formula; system; functional; remark; ⁶⁷Zn NQCC (C_Q) [MHz]
low-density non-crystalline InGaZnO₄ (mass density 4.75 g/cm³); "Zn atom (bonded to 4 O; 2.86 Å from the defect) at interstitial H (charge -1; as a hydroxyl; nearest metals Zn at 2.6 Å, In at 2.8 Å, In at 2.8 Å, Zn at 2.9 Å and Zn at 3.1 Å)"; LAK on r²SCAN geometries; "such values missed their lab check; a learned potential made the glass; it may ionize in a larger cell; metals trap two of the electrons, and in HSE06 such forms are almost never as stable as charge +1"; 20.2